{"formula": "MoCr", "case": "(010) film, about 11 Å thick ({110} on the underlying cubic axes), with Ti for the outermost Cr", "xc": "DFT-LDA", "calculated Eg [eV]": 0.00}
{"formula": "CdIn4Sb4Se", "sg": "Cm", "case": "neutral antisite antimony on the indium sublattice (site 4 of 4), 30-atom supercell", "xc": "BEEF-vdW", "calculated electronic gap between occupied and empty levels [eV]": 0.000}
{"formula": "Rh-Au-In compound Rh5AuIn4", "sg": "P4/mmm", "case": "silver substituting for rhodium (next to 8 In and 6 Rh), 1 of 20 replaced", "xc": "r²SCAN", "electronic density of states near the Fermi level (within about 0.4 eV) [states/eV per atom]": 0.512}
{"formula": "Sb4Te3", "sg": "R-3m", "case": "Cd substituting for Sb (3-fold site), 1 in 16", "xc": "HSE", "calculated electronic gap between occupied and empty levels [eV]": 0.000}
{"formula": "Ca2Cu4PtGe3", "sg": "P-4m2", "case": "neutral Pt-on-Ge antisite (4-fold site), 30-atom cell", "xc": "optB88-vdW", "electronic density of states near the Fermi level (within about 0.4 eV) [states/eV per atom]": 0.410}
{"formula": "Ga-Al compound GaAl5", "sg": "P-6m2", "xc": "GGA-PBEsol", "cell parameter a [Å]": 2.852, "unit cell dimension c [Å]": 14.06, "crystal density [g cm⁻³]": 3.433, "average nearest-neighbor distance [Å]": 2.852, "minimum interatomic distance [Å]": 2.852}
{"formula": "YPdAuIn", "sg": "F-43m", "xc": "r2SCAN+SOC", "electronic density of states near the Fermi level (within about 0.2 eV) [states/eV per atom]": 0.480, "mean Fermi velocity ⟨vF⟩ [10⁵ m/s]": 6.854}
{"formula": "cadmium zinc sulfide (CdZn2S3)", "sg": "Cc", "case": "(010)-oriented surface, slab thickness = 17.6 Å", "xc": "PBEsol+D3(BJ)", "VBM depth below vacuum [eV]": 6.00}
{"formula": "Ta-Pt-Ga compound TaPt6Ga", "sg": "P4/mmm", "case": "neutral vacant platinum site (next to 4 Ga and 8 Pt), 32-atom supercell, referenced to the pure elements", "xc": "GGA-PBEsol", "energy of formation [eV]": 1.34}
{"formula": "In3Ga3N4As2", "sg": "Cm", "case": "neutral In-on-Ga antisite (next to 4 N), 36-atom cell, from the pure elements", "xc": "GGA-PBEsol", "energy of formation [eV]": -0.07}
{"formula": "K-Sr-Bi compound KSrBi", "sg": "P63/mmc", "case": "(10-10)-oriented surface, slab thickness = 10.2 Å", "xc": "HSE", "remark": "doubtful: it includes the strain energy of another functional's geometry", "surface energy γ [J/m²]": 0.80}
{"formula": "YHSe2", "case": "neutral vacant yttrium site in a sheet, 32-atom supercell, referenced to the pure elements", "xc": "r2SCAN+D3(BJ)-ATM", "energy of formation [eV]": 8.38}